Calculations on vacancy-compensated Ho-doped Pca2₁ Hf$_{0.5}$Zr$_{0.5}$O$_2$, Ho on 18.8% of cation sites and vacancies on 4.69% of O sites (σ = 0, single SQS configuration, Hf$_{13}$Zr$_{13}$Ho$_6$O$_{61}$) with r2SCAN+rVV10 (remark: the polar phase is strongly distorted; a more distorted form of the stress-free polar phase is lower) yield an average Bader charge of Ho of 2.20 e, an average Bader charge of Hf of 2.72 e, an average Bader charge of Zr of 2.68 e and an average Bader charge of O of -1.37 e.